Simulation summary

With r2SCAN ΔSCF on HSE06 geometries, we obtain for a Si atom (bonded to 3 Si at 2.36 to 2.37 Å; 0.0 Å from the defect's centre; 0.4 Å into the Si from the interface) at a Si dangling bond (backed by three Si, a centre of the Pb family) (charge -1; 0.4 Å into the Si from the interface) in a stack of SiO2 on Si(111) (remark: atoms' shifts narrowly missed their lab check; one small model of the interface; the frozen core made Si's shifts 12% too large in test molecules) a defect-induced shift in the Si 2p binding energy of the same atom of -1.52 eV.
Calculations on a Te–O defect pair (Te_Si–O_i) in diamond cubic silicon (charge +2, atom: Si with 1 O at 1.60 Å, 2 Si at 2.31 Å and 1 Te at 2.62 Å, 1.6 Å from the defect) with r2SCAN ΔSCF (remark: such values missed their lab check; one k-point can split like atoms by about 0.3 eV; the frozen core may make Si's shifts 10 to 20% too large) yield a Si 2p core-level shift relative to the perfect crystal of 1.92 eV, an initial-state contribution to the Si 2p core-level shift relative to the perfect crystal of 1.64 eV and a screening contribution to the Si 2p binding-energy shift with respect to the pristine crystal of 0.28 eV.